{"formula": "Bi6CaY5", "sg": "C2/m", "xc": "r2SCAN+rVV10", "formation energy [eV atom⁻¹]": -1.09}
{"formula": "BO3RbSr", "sg": "P63/mmc", "xc": "r²SCAN", "formation energy [eV atom⁻¹]": -2.69}